Calculations on Rh2CrGa (P4/mmm, tetragonal) with r2SCAN yield a per-atom electron population of the occupied Ga(4p) states of 2.2 and an EF-referenced center of mass of the occupied Ga 4p partial DOS of -4.03 eV.

With r²SCAN+rVV10, we obtain for Tl3LaY2S6 (C2/m) a per-atom electron population of the occupied Y(4d) states of 1.7, a per-atom electron population of the occupied S(3p) states of 4.7 and a barycentre of the filled part of the S 3p band referenced to the valence band edge Ev of -2.42 eV.

With r²SCAN+rVV10, we obtain for In5BrCl4 (I4/m) a per-atom electron population of the occupied In(5s) states of 1.9, a barycentre of the filled part of the In 5s band referenced to the valence band edge Ev of -3.21 eV, a per-atom electron population of the occupied In(5p) states of 0.8, a per-atom electron population of the occupied Br(4p) states of 5.3, a barycentre of the filled part of the Br 4p band referenced to the valence band edge Ev of -3.37 eV and a per-atom electron population of the occupied Cl(3p) states of 5.4.

With r²SCAN+rVV10, we obtain for BaAu2SiS4 (I222, orthorhombic) a per-atom electron population of the occupied Ba(5p) states of 6.0, a barycentre of the filled part of the Ba 5p band referenced to the valence band edge Ev of -13.41 eV, a per-atom electron population of the occupied Au(5d) states of 9.6, a barycentre of the filled part of the Au 5d band referenced to the valence band edge Ev of -3.71 eV, a per-atom electron population of the occupied Si(3p) states of 2.2 and a per-atom electron population of the occupied S(3p) states of 4.8.

Calculations on Tl2ThAs2O6 (C2/m) with r²SCAN+rVV10 yield a per-atom electron population of the occupied Tl(6s) states of 1.9, a barycentre of the filled part of the Tl 6s band referenced to the valence band edge Ev of -3.88 eV, a per-atom electron population of the occupied Tl(6p) states of 0.6, a barycentre of the filled part of the Tl 6p band referenced to the valence band edge Ev of -3.01 eV, a per-atom electron population of the occupied Th(6d) states of 1.5 and a barycentre of the filled part of the Th 6d band referenced to the valence band edge Ev of -4.31 eV.

With r2SCAN, we obtain for Ca2Rh5Ga4 (Fmmm, orthorhombic) a per-atom electron population of the occupied Rh(4d) states of 8.5, an EF-referenced center of mass of the occupied Rh 4d partial DOS of -2.11 eV, a per-atom electron population of the occupied Ga(4s) states of 1.2, an EF-referenced center of mass of the occupied Ga 4s partial DOS of -6.64 eV, a per-atom electron population of the occupied Ga(4p) states of 2.1 and an EF-referenced center of mass of the occupied Ga 4p partial DOS of -2.90 eV.

With r2SCAN, we obtain for Mg4Rh2PdAg (R-3m) a per-atom electron population of the occupied Rh(4d) states of 9.0, an EF-referenced center of mass of the occupied Rh 4d partial DOS of -2.07 eV, a per-atom electron population of the occupied Pd(4d) states of 9.6, an EF-referenced center of mass of the occupied Pd 4d partial DOS of -3.39 eV, a per-atom electron population of the occupied Ag(4d) states of 9.9 and an EF-referenced center of mass of the occupied Ag 4d partial DOS of -5.69 eV.

With r2SCAN, we obtain for Ca3La3Sn4 (Amm2, orthorhombic) a per-atom electron population of the occupied Sn(5p) states of 3.3 and an EF-referenced center of mass of the occupied Sn 5p partial DOS of -1.73 eV.

With r2SCAN, we obtain for CoNi4Pt3 (C2/m) a per-atom electron population of the occupied Co(3d) states of 7.7, an EF-referenced center of mass of the occupied Co 3d partial DOS of -2.71 eV, a per-atom electron population of the occupied Ni(3d) states of 8.8, an EF-referenced center of mass of the occupied Ni 3d partial DOS of -2.16 eV, a per-atom electron population of the occupied Pt(5d) states of 9.0 and an EF-referenced center of mass of the occupied Pt 5d partial DOS of -4.00 eV.

Calculations on La2YCo (Pnma) with r2SCAN yield a per-atom electron population of the occupied La(5d) states of 2.4, an EF-referenced center of mass of the occupied La 5d partial DOS of -1.34 eV, a per-atom electron population of the occupied La(4f) states of 0.1, an EF-referenced center of mass of the occupied La 4f partial DOS of -1.06 eV, a per-atom electron population of the occupied Y(4d) states of 1.9 and an EF-referenced center of mass of the occupied Y 4d partial DOS of -1.23 eV.

With r2SCAN, we obtain for Ba5Au2In (I4/mcm) a per-atom electron population of the occupied Ba(5p) states of 6.0, an EF-referenced center of mass of the occupied Ba 5p partial DOS of -14.50 eV, a per-atom electron population of the occupied Au(5d) states of 9.8, an EF-referenced center of mass of the occupied Au 5d partial DOS of -4.69 eV, a per-atom electron population of the occupied In(5s) states of 1.7 and an EF-referenced center of mass of the occupied In 5s partial DOS of -4.94 eV.

With r2SCAN, we obtain for Mn7C3 (Pnma, orthorhombic) a per-atom electron population of the occupied Mn(3d) states of 5.6, an EF-referenced center of mass of the occupied Mn 3d partial DOS of -2.92 eV, a per-atom electron population of the occupied C(2p) states of 3.6 and an EF-referenced center of mass of the occupied C 2p partial DOS of -4.86 eV.